r2SCAN+rVV10 predicts that CsLu₃Cu₂Te₆ (space group C2/m) has a mass density of 6.91 g/cm^3, a signed distance to the hull of all other phases (positive above) of 1 meV per atom and a cohesive energy per atom of 4.33 eV per atom. r²SCAN gives Mn₄Ta₂O₉ (space group P3̄c1) a mass density of 6.93 g/cm^3, a signed distance to the hull of all other phases (positive above) of -9 meV per atom and a cohesive energy per atom of 6.14 eV per atom. Experimentally, it has a density of 6.81 g/cm³ (hexagonal, Mn4Nb2O9 type, X-ray density).